a regular C-C bond with added F near the interface of SiO2 on the polar faces of 4H-SiC (model 4) (1.1 Å into the 4H-SiC from its (0001) silicon-face interface with SiO$_{2}$ (interface 1)) was studied in TASK (remark: one site in one model; the passivant doesn't stay bonded at the defect; the defect moves or rebonds away from this site; the same calculation in HSE06 missed its lab check), where its Fermi level above the 4H-SiC VBM at which charge states +1 and -1 have equal formation energy equals 1.06 eV.